Q: What does r2SCAN with HSE06 band edges give for Be_i in HgBeS2 (Pna21) (in the growth that favours it most)?
A: The energy of formation for net charge +2 with the electron chemical potential at the VBM is -0.51 eV and the energy of formation for net charge 0 with the electron chemical potential at the VBM is 3.36 eV.

Task: estimate the r2SCAN with HSE06 band edges result for Cr_Cu in 2H delafossite CuAlO2.
Answer: number of unpaired electrons (q = +1) 4, number of unpaired electrons (q = 0) 5 and number of unpaired electrons (q = -1) 4